## Mg2Cd4S2TeSe3 (C2)
PET-OMat-S (machine-learned potential) results
volume per atom: 23.0 Å³/atom

## Bi3SbGa2Te9 (Cm), free-standing 2D crystal, 2-layer-thick film
HSE results
remark: doubtful
electron affinity: 4.55 eV

## TiRh4Al3 (P4/mmm), Vac_Rh^{0}, relative to the pure elements, supercell of 32 atoms
r2SCAN+rVV10 results
formation enthalpy: 1.86 eV

## Mg2RuPt9 (P4/mmm), B_i^{0}, relative to the pure elements, supercell of 24 atoms
OFR2 results
remark: doubtful: it includes the strain energy of another functional's geometry
formation enthalpy: 0.07 eV

## Pd5Sn(100) (Cmmm), 8.0 Å thin film
r²SCAN results
calculated energy band gap: 0.00 eV

## HfTa5Mo4 (P4/mmm)
MACE-MPA-0 (machine-learned potential) results
volume per atom: 17.5 Å³/atom

## Hf2ZnN, film, in (11-20) orientation,, approximately 10 Å thick, indexed in the unit cell of the ordered structure
HSE results
workfunction: 3.34 eV

## SnSiGe2 (Pmm2), Pb_Sn (site 3 of 3), 25% Pb doping
HISS results
calculated largest Eg near the Fermi energy: 0.514 eV
calculated HOMO-LUMO energy gap ΔEHL: 0.514 eV